First-principles data

Cl4MoO (P-1) by r²SCAN+rVV10 shifted to the HSE06 gap => long-wavelength refractive index 2.24, electronic dielectric constant 5.03, index of refraction n for 589 nm light 2.58, birefringence in the long-wavelength limit 0.386, birefringence at a wavelength of 589 nm 0.773, lowest photon energy with direct absorption coefficient α_dir ≥ 1 μm⁻¹ 2.40 eV
AgCa2Pt3Si4 (P-4m2) by r2SCAN meta-GGA => second-order elastic constant C11 193 GPa, second-order elastic constant C12 71.4 GPa, second-order elastic constant C13 108 GPa, second-order elastic constant C33 201 GPa, second-order elastic constant C44 53.2 GPa, second-order elastic constant C66 28.4 GPa
CoRhVZn (F-43m) by r2SCAN meta-GGA => plasma frequency ω_p 1.99 eV, v_F,rms 2.17 ×10⁵ m/s, ρ_0 × λ 28.6 ×10⁻¹⁶ Ω m²
CsH4LiN2 (P6222) by HSE06 hybrid DFT => computed band-gap energy 3.7 eV
FeNi3Rh (Cmcm) by r2SCAN meta-GGA => J_s 1.22 T, spin polarisation P(E_F) -65 %
Hg3BeTe4 (P-43m) by r²SCAN shifted to the HSE06 gap with spin–orbit coupling => direct-transition absorption coefficient α(589 nm) 17 per μm, ideal solar cell efficiency for a 0.5 μm thick absorber with direct absorption only 21.0 %
PtRuSc2 (P4/mmm) by r2SCAN meta-GGA => Ru quadrupolar coupling magnitude 28.4 MHz, Ru NQR frequency ν_NQR (highest line) 8.52 MHz
FeNV3 (Cmcm) by r2SCAN meta-GGA => formation energy from the elements -0.6 eV/atom
Rb3Sc3PaTe8 (R-3m) by r²SCAN+rVV10 => absolute local spin moment on Pa including SOC 0.95 μB, total spin magnetization with SOC 0.93 μB per formula unit
C4H8ClCuOS (P21/c) by r²SCAN with spin–orbit coupling => valence-band spin splitting 0.00 meV, linear spin-splitting coefficient for holes 0.00 eV Å, spin-orbit-induced spin splitting in the conduction band 0.00 meV, k-linear conduction-band spin-splitting coefficient 0.00 eV Å
AgMnZn2 (Fm-3m) by r2SCAN meta-GGA => manganese 3d density of states at the Fermi energy per eV per manganese atom 0.53, silver 4d density of states at the Fermi energy per eV per silver atom 0.059, zinc 3d density of states at the Fermi energy per eV per zinc atom 0.006
F6Mg2Sr (P-31m) by r2SCAN meta-GGA => K_0 74 GPa
AuC2SbY4 (P-6m2) by r2SCAN meta-GGA => atomic volume 21 A^3/atom
Sc3PdN (Cmcm) by r2SCAN meta-GGA => magnetization M 0.1 μ_B/atom
Ag2NPtSr6 (P21/c) by r2SCAN meta-GGA => NN Sr–N separation 2.63 Å, NN Sr–Pt separation 2.99 Å, NN Sr–Ag separation 3.28 Å
Fe5Ir (Cmmm) by r2SCAN meta-GGA => bare conduction-electron plasma energy E_p 4.79 eV, lowest bare plasma energy over all polarisations 3.98 eV, lowest volume plasmon energy E_p 15.62 eV, −ε′/ε″ (633 nm) 0.11, total solar absorptance of an opaque surface 38 %, visible light transmittance of a 10 nm film 22 %